Computed values

Within rigid-ion Morse (force field), O₈SiSnZn₄ (F4̄3m) is found to have a longitudinal sound velocity v_l (polycrystalline) of 6.061 km/s, a speed of sound (shear waves, polycrystal) of 2.918 km/s and a Debye characteristic temperature from elastic data of 446.4 K. B1 lead telluride was studied in PET-OMat-S (machine-learned potential), where its longitudinal sound velocity v_l (polycrystalline) equals 2.782 km/s, its speed of sound (shear waves, polycrystal) equals 1.501 km/s and its Debye characteristic temperature from elastic data equals 151.8 K. When PbTe (Fm-3m) is measured, the longitudinal speed of sound is 2900 m/s, or 2.9 km/s (NaCl type), the transverse speed of sound is 1610 m/s (300 K, ultrasonic pulse-echo) and the Debye temperature is 125 K (cubic, single crystal). Within rigid-ion Morse (force field), cubic perovskite strontium stannate is found to have a longitudinal sound velocity v_l (polycrystalline) of 6.671 km/s, a speed of sound (shear waves, polycrystal) of 3.849 km/s and a Debye characteristic temperature from elastic data of 534.9 K. Within SevenNet-l3i5 (machine-learned potential), IrPtSi (F4̄3m) is found to have a longitudinal sound velocity v_l (polycrystalline) of 4.448 km/s, a speed of sound (shear waves, polycrystal) of 1.770 km/s and a Debye characteristic temperature from elastic data of 239.8 K.